an O vacancy near the interface of nitrided SiO2 on 4H-SiC(11-20), 2.6 Å into the amorphous SiO2 from interface 1, at a site bonded to 2 Si by TASK (remark: one site in one model; a metastable level in HSE06; its rebonding leaves an atom further out short of a bond; not converged with the cell's size; a charge may be bound only by the small cell; the same calculation in HSE06 missed its lab check) => trap energy E_T − E_V for the +2/+1 transition, with E_V of 4H-SiC 0.72 eV